First-principles data

ordered Si₀.₅Sn₀.₅ (space group P3m1)
functional: GFN1-xTB (tight binding)
bulk modulus B0: 51 GPa

Ba2NbSnO6 (space group P4/mmm), at 12 GPa
functional: DFT (PBEsol)
atomic volume: 13.1 A^3/atom